Calculated properties

* NbVN2 [P6_3/mmc], lattice fixed to that of VMoN2: DFT (PBE) average nearest-neighbor distance 2.084 Å, mean bond length between the Nb site and its 6 nearest neighbours 2.205 Å
* Ga2SeS [Pmn2_1]: PBE+D3(BJ) (remark: doubtful: it includes the strain energy of another functional's geometry) formation enthalpy -0.6 eV/atom